Q: What does r²SCAN+D4 give for tetragonal selenium(VI) oxide (Se4O12) (I-4)?
A: The calculated electronic band gap is 3.33 eV.